First-principles data

According to SevenNet-l3i5 (machine-learned potential), AgCo₃CuAl₃ [P4mm] (remark: doubtful: it relaxed to a cell whose proportions differ from the given one's by over 8%) has a volume per atom of 13.4 Å3/atom.
According to r²SCAN+SOC, Ni replacing Si (Ni_Si) in Y₅Si₃ [P6₃/mcm] (on 1 of 12 sublattice sites) has a mean density of states in a window of roughly ±0.4 eV centred on EF of 0.642 states/eV per atom.
According to WC, a neutral Al monovacancy (V_Al) in Zr₃Rh₂AuAl₃ [P6̄2m] (27-atom simulation cell, with respect to the elemental phases) (remark: doubtful: it includes the strain energy of another functional's geometry) has an E_form of 2.46 eV.
At the HSE level, a neutral C-on-N antisite defect (C_N) in Nb₂CN [P6̄m2] (32-atom simulation cell, with respect to the elemental phases) (remark: doubtful: it includes the strain energy of another functional's geometry) shows an E_form of 1.40 eV.
At the HSE12s level, W substituting for Nb in CrTa2NbC4 [R3m] (1 in 4) shows a mean density of states in a window of roughly ±0.4 eV centred on EF of 0.227 states/eV per atom, a near-EF spin polarization of -11.89 %, a total spin moment per cell of 10.13 Bohr magnetons and a largest local spin magnetic moment μ_spin of 2.677 Bohr magnetons.
According to TASK, the (100) surface of GaAl4PAs4 [Imm2] (8.0 Å film) has a calculated smallest valence-to-conduction band gap at the same k-point of 2.138 eV.
At the GGA-PBEsol level, YCu₄Ga₂ [I4/mmm] shows a mean density of states in a window of roughly ±0.4 eV centred on EF of 0.327 states/eV per atom.
According to GGA-PBEsol, a FeCo₈Ni₃(101̄0) slab [P3̄1m] (t_film = 7.4 Å) has an electron work function of 4.52 eV.
At the r²SCAN level, Sn₂Pb₃HgSe₆ [C2/m] shows a formation energy per atom of -0.48 eV per atom.
According to BLYP, the (001) surface of Ca3TaN3 [Cmcm] (7.6 Å film) has a VBM depth below vacuum of 2.07 eV.
At the HSE level, the (001) surface of BaCa2Sn [Cmcm] (13.5 Å film) (remark: doubtful: it includes the strain energy of another functional's geometry) shows a surface formation energy of 0.61 J/m2.
At the optPBE-vdW level, Ca3STe2 [P63/mmc] shows a CBM effective mass of 0.48 m_0.
According to HSE, Ra₂PbTeO₆ [Fm3̄m] has a calculated band-gap energy of 2.89 eV.
According to r²SCAN+D3(BJ), a neutral O monovacancy (V_O) (next to 4 Sc) in strontium scandate (SrSc₂O₄) [Cmcm] (42-atom simulation cell, with respect to the elemental phases) has an E_form of 7.17 eV.
At the r²SCAN+D3(BJ) level, an ordered Sr₀.₂Ca₀.₈S(110) slab [C2/m] (t_film = 11.4 Å) shows an electron affinity (EA) of 2.29 eV.
According to GGA-PBEsol, a neutral Ag self-interstitial (Agᵢ) in MgY₂Ag [Fm3̄m] (32-atom simulation cell, with respect to the elemental phases) has an E_form of 0.93 eV.